DFT results

Formula; Symmetry; Case; Method; Remark; Result; experiment
Al₈Ge; #139; -; AM05; doubtful: it includes the strain energy of another functional's geometry; ΔEf 0.03 eV per atom; -
ordered In₀.₃₇₅Al₀.₆₂₅P₀.₇₅As₀.₂₅; #160; at the lattice parameters of In₃Al₅P₆Sb₂; hybrid DFT (HSE06); -; computed minimum direct band gap 1.414 eV; -
SrNiZnGa; #160; at the lattice parameters of SrAgZnGa; DFT (r2SCAN); -; "mean nearest-neighbor separation 2.688 Å; mean distance d_avg of the 6 nearest atoms from the Ni site 2.605 Å"; -
Hf₂PtSi₂; #71; -; DFT (PBEsol); -; bulk modulus 186 GPa; -
LaRhF₆; #148; at the lattice parameters of YRhF₆; DFT (r2SCAN); -; computed bandgap energy 2.69 eV; -
TiPtHg; P4/nmm; -; hybrid DFT (HSE06); -; density of electronic states g(E) within roughly 0.2 eV on either side of the Fermi level 0.508 states/eV per atom; -
tantalum diarsenide; #2; -; DFT (LDA); -; atomic volume 17.3 Å3/atom; -
Hf₂Ir; #139; -; DFT (LDA); -; atomic volume 17.6 Å3/atom; -
Cd₇S₅Te₂; #160; -; hybrid DFT (HSE06); -; "computed minimum direct band gap 0.662 eV; harmonic mean of the directional hole effective masses 0.324 m_0"; -
Pb₂HfO₄; #135; -; DFT (r2SCAN); -; atomic volume 18.0 Å3/atom; -
cobalt digermanide; #64; (001) biaxial strain, ε = +1.5%; DFT (r2SCAN); -; computed bandgap energy 0.00 eV; unstrained CoGe2 (phase not stated): band gap = 0 eV (metallic, no gap)
ordered YAgSe₀.₅S₁.₅; #8; -; hybrid DFT (HSE06); -; "density 4.844 g/cm3; mean nearest-neighbor separation 2.614 Å; lattice constant a 15.38 Å; unit-cell edge length b 4.051 Å; c-axis lattice parameter 7.051 Å; lattice parameter β (conventional cell) 117.4 deg"; -
Y₂LuAlO; #123; under an applied pressure of 5 GPa; DFT (PBEsol); -; density of electronic states g(E) within roughly 0.2 eV on either side of the Fermi level 0.532 states/eV per atom; -
Ba2Pd2Si3Ge3; C2; -; BLYP; -; "density of electronic states g(E) within roughly 0.4 eV on either side of the Fermi level 0.398 states/eV per atom; ΔH_mix relative to BaPdSi₃ (I4mm) and BaPdGe₃ (I4mm) 8.770 meV/atom"; -
LiY₂AuO₂Te₂; #115; -; SCAN; -; atomic volume 19.5 Å3/atom; -
CsKAgSb; #11; (001) biaxial strain, ε = -1.2%; MACE-MPA-0 (machine-learned potential); without LO-TO splitting; highest phonon wavenumber at q = 0 (without LO–TO splitting) 188 1/cm; -
NaAg₃ZrS₄; #215; -; DFT (r2SCAN); -; total (electronic + ionic) dielectric constant 6.8; -
Pt3Au5; R-3m; -; LAK; doubtful; density of electronic states g(E) within roughly 0.2 eV on either side of the Fermi level 0.415 states/eV per atom; -
Pd₃In; #221; (111) biaxial strain, ε = +1.5%; DFT (PBEsol); -; "density of electronic states g(E) within roughly 0.2 eV on either side of the Fermi level 0.837 states/eV per atom; mean Fermi velocity ⟨vF⟩ 3.458 10⁵ m/s; energy relative to the unstrained structure 5.891 meV/atom; average in-plane normal stress (+ tensile, − compressive) 3.868 GPa"; -
double perovskite NaBa₂O₆I; -; -; DFT (PBEsol); -; ΔEf -1.93 eV per atom; -
IrAsTe; #198; -; DFT (r2SCAN); -; atomic volume 19.9 Å3/atom; -
FeAu₅; #65; -; hybrid DFT (HSE06); -; "density of electronic states g(E) within roughly 0.2 eV on either side of the Fermi level 0.242 states/eV per atom; spin polarization around the Fermi energy -6.42 %; largest on-site spin moment 3.685 Bohr magnetons"; -
RbF2; I4/mmm; -; hybrid DFT (HSE06); -; frequency of the lowest Γ-point optical mode (negative values denote imaginary frequencies) -33.75 1/cm; -
CoPdCu; #44; -; MACE-MPA-0 (machine-learned potential); -; ΔEf 0.08 eV per atom; -